Calculated properties

Crystal, Symmetry, System, Method, V/N [Å³/atom]
Ba2HgB2O6, "R-3m, No. 166", at 12 GPa, PBE, 12.8